Formula; Symmetry; Functional; Remark; Mixing enthalpy with respect to R-3c V2O3 and R-3c Sc2O3 [meV/atom]
rhombohedral scandium vanadium oxide ScVO3; R3c, No. 161; OFR2; doubtful: it includes the strain energy of another functional's geometry; 18.10